Simulation summary

Compound & Space group & Functional & Result \\
\hline
HgGa₄Sb₄Te & R3m, No. 160 & r2SCAN+rVV10 & ΔHf -0.19 eV per atom \\
LaVF₅ & C2/c, No. 15 & r2SCAN+U & magnetisation μ0M 0.30 T \\
Sr₂Pd₄GaSb₃ & P4̄m2, No. 115 & DFT-r2SCAN & nearest-neighbour bond length d(Pd–Ga) 2.63 Å; nearest-neighbour bond length d(Pd–Sb) 2.63 Å; nearest-neighbour bond length d(Sr–Sb) 3.47 Å \\
Ba₃MgRhO₆ & R3̄c, No. 167 & DFT-r2SCAN & rhodium site moment 0.54 μ_B \\